First-principles data

We ran phonons at Γ and the response to a field (r2SCAN+rVV10) on perovskite BaZrS3 [Pnma] and found that its static dielectric constant εs (AMSET input) is 61.5 and its effective polar phonon frequency in energy units is 37 meV.
We ran phonons at Γ and the response to a field (r2SCAN+rVV10) on Sn2GeTe3 [Cmc21] (temperature: 600, bands: hse06, carriers: holes, doping: 19) and found that its static dielectric constant εs (AMSET input) is 37.4 and its effective polar phonon frequency in energy units is 16 meV.
When Ba3AlN3 [P21/c] (temperature: 900, bands: hse06, carriers: holes, doping: 19) is calculated with phonons at Γ and the response to a field (r2SCAN), the static dielectric constant εs (AMSET input) is 24.1 and the effective polar phonon frequency in energy units is 45 meV.
We ran phonons at Γ and the response to a field (r2SCAN+rVV10) on RaCu2SnTe4 [P3121] (temperature: 600, bands: hse06, carriers: electrons, doping: 19) and found that its static dielectric constant εs (AMSET input) is 14.3 and its effective polar phonon frequency in energy units is 13 meV.
When Ag2SiTe3 [Cc] (temperature: 600, bands: hse06, carriers: holes, doping: 19) is calculated with phonons at Γ and the response to a field (r2SCAN), the static dielectric constant εs (AMSET input) is 13.1 and the effective polar phonon frequency in energy units is 17 meV.
We ran phonons at Γ and the response to a field (r2SCAN) on Cu3WSbTe3 [R3m] (temperature: 900, bands: hse06, carriers: electrons, doping: 19) and found that its static dielectric constant εs (AMSET input) is 11.3 and its effective polar phonon frequency in energy units is 13 meV.
We ran phonons at Γ and the response to a field (r2SCAN) on L21 Fe2TiGe (temperature: 300, bands: hse06, carriers: electrons, doping: 19) and found that its static dielectric constant εs (AMSET input) is 52.9 and its effective polar phonon frequency in energy units is 47 meV.
When SnGeSeS [Pmc21] (temperature: 900, bands: hse06, carriers: holes, doping: 19) is calculated with phonons at Γ and the response to a field (r2SCAN+rVV10), the static dielectric constant εs (AMSET input) is 28.7 and the effective polar phonon frequency in energy units is 22 meV.